Calculated properties

Crystal, Space group, System, Method, Remark, Result
A15 W, -, "substitutional Cu impurity (CuW) (12-fold site), on 1 of 32 sublattice sites", HLE17, -, density of states within about 0.4 eV of the Fermi energy 0.538 states/eV per atom
Pt7Ag4, C2/m, "(100) surface, 8.9 Å film", r2SCAN+SOC, -, E_vac − E_F 4.67 eV
VPO4F, "P-1, no. 2", "neutral P vacancy defect (Va_{P}), 28-atom simulation cell", DFT (r2SCAN), -, mean outward displacement of first-shell atoms from the defect site 0.190 Å; maximum atomic displacement in the host lattice 0.301 Å
Ag3Ga2, "R-3, no. 148", -, DFT-LDA, doubtful, density of states within about 0.4 eV of the Fermi energy 0.263 states/eV per atom